PtAg, slab model of the (110) surface, parent-cubic {100} orientation, thickness of about 8 Å, with replacement of the outermost silver by cadmium by BEEF-vdW (remark: doubtful) → work function φ 4.84 eV
Ni₂Se₃ (R3̄c, No. 167), (0001) surface plane, 7.8 Å slab by LDA → work function φ 5.29 eV
Y4Pd2Ag (R-3m), (10-11) surface, 12.6 Å film by HISS → work function φ 2.93 eV
Ba₂Cu₃O₅ (Cmmm, No. 65), (100) surface plane, 7.9 Å slab by LDA → work function φ 4.04 eV
V3Ru (Fm-3m), (110) surface, 8.4 Å film by HSE → work function φ 4.76 eV
PdAgF₄ (C2/m, No. 12), (100) surface plane, 14.3 Å slab by r²SCAN → work function φ 6.57 eV
CoMnS3 (P21/m), (100) surface, 22.6 Å film by GGA-PBEsol → work function φ 5.48 eV
Y6GaSb2 (P-62m), (10-10) surface, 7.1 Å film by r²SCAN → work function φ 3.14 eV
Ac2SiBr2, neutral Br vacancy in a sheet, 35-atom cell by r²SCAN (remark: doubtful) → work function φ 3.99 eV
ZrRh₃Ge₂ (P6₃/mmc, No. 194), (101̄0) surface plane, 3.7 Å slab by r²SCAN → work function φ 4.58 eV
Ag₄Zn₃ (I4/mmm, No. 139), (100) surface plane, 7.6 Å slab by r²SCAN → work function φ 4.06 eV
NbGeAs (P4/nmm, No. 129), (100) surface plane, 7.1 Å slab by r²SCAN → work function φ 4.44 eV